Calculated properties

BOs2Ta [No. 63]; r2SCAN; mass per unit volume: 18.60 g/cm3; decomposition energy (negative if stable): 130 meV atom⁻¹; cohesive energy E_c: 7.93 eV/atom; electronic DOS g(E_F): 0.70 per eV per atom
BeO4SiZn [No. 24]; HSE06; calculated bandgap energy: 6.0 eV